ordered Mg0.5Zn0.5Se in R-3m (uniaxially strained by -2.4% along [0001]) was studied in PBE, where its volume equals 19.9 Å³ per atom.